First-principles data

## Cd1 In4 Pd1 (P4/mmm)
r²SCAN results
lowest optical phonon frequency at Γ (imaginary shown as negative): 59.88 cm-1